DFT results

## Mg$_{2}$Mn$_{3}$Mo$_{5}$N$_{10}$ (R3m)
r²SCAN results
magnetic moment: 0.00 μB per atom

## AgTe (P-3m1)
r²SCAN+rVV10 results
crystal density: 7.15 g/cm^3
E$_{hull}$ (compound itself excluded from the hull): 154 meV per atom
atomization energy per atom: 2.74 eV per atom
N(E$_{F}$): 0.70 per eV per atom
lab value: AgTe (empressite, Pnma): density = 7.51 g/cm³ (298 K)

## AlCuGeN$_{4}$Si (Pc)
r²SCAN+rVV10 with the gap of HSE06, with independent particles results
largest principal refractive index in the long-wavelength limit: 2.20
single-oscillator energy E$_{0}$: 8.8 eV

## Ag$_{2}$AlInTe$_{4}$ (I$\bar{4}$), (110) slab
r²SCAN results
remark: perhaps lowered by a distortion
specific surface energy: 0.47 J/m^2

## In4GaN5 (I-4), (312) surface
r²SCAN+rVV10 results
specific surface energy: 1.80 J/m^2

## CGaZr$_{2}$ (P6$_{3}$/mmc)
G0W0@r²SCAN results
G0W0 electron lifetime at 2 eV: 8.6 fs
inelastic mean free path (IMFP) of 2 eV electrons from G₀W₀: 5.1 nm
inelastic mean free path (IMFP) of 5 eV electrons from G₀W₀: 0.9 nm
G0W0 hole lifetime at 2 eV: 6.4 fs
G0W0 hole inelastic mean free path at 2 eV: 2.0 nm

## AlN (Pbam)
r²SCAN results
enthalpy of formation: -1.62 eV per atom
lab value: AlN (P63mc): formation enthalpy = -76.1 kcal/mol (298 K, dissociation pressure)

## KNaSb$_{2}$Se$_{4}$ (P1)
r²SCAN+rVV10 results
shear modulus G: 7 GPa
Young's modulus of elasticity: 19 GPa

## N$_{7}$Si$_{2}$Ti$_{4}$ (P$\bar{3}$m1), double counting: fixed, kelvin: 600, wavelength: 555
r²SCAN+DMFT at 600 K with no U on the anions and a fixed double counting, paramagnetic, from the conductivity under 0.5 eV results
ħω_p (DMFT, σ(ω) integrated from 0 to 0.5 eV): 3.84 eV

## IrZn$_{2}$ (Cmcm)
r²SCAN+rVV10 results
bulk modulus: 190 GPa

## NaSiAsTe (Pca21)
r²SCAN results
volume per atom: 27.5 A^3/atom

## TaW2C2N (Amm2)
r²SCAN results
volume per atom: 10.6 A^3/atom